{"formula": "an O vacancy in amorphous InGaZnO4 (cooled at 270 K/ps)", "case": "mean over sites", "xc": "HSE06", "remark": "a learned potential made the glass; probably too shallow; leaves out levels buried in the valence band, so may be too shallow; some of its traps are shallow in r2SCAN, and may ionise in a larger cell", "filled Kohn-Sham defect level relative to the conduction band minimum (charge 0) [eV]": -1.39}
{"formula": "α-cristobalite SiO2(101) surface with 4.9 single silanol groups per nm²", "case": "band of the bend of CH bonded to two C and Hf (mixed with the C-C stretch of CH bonded to two C and Hf; the 3rd highest in wavenumber of 6 such; 2 modes per cell) at the reacting site after the step O-Hf(C5H5)(NMe2)2* → O-HfH(C5H5)(NMe2)* + MeN=CH2 (earlier: HfCp(NMe2)3 binds at O-H and loses NMe2 as HNMe2), simulation cell of 1.6 nm²", "xc": "rev-vdW-DF2", "remark": "not checked against measurements; the product may have lower forms", "infrared intensity (per cell, field normal to the surface) [km/mol]": 1.2}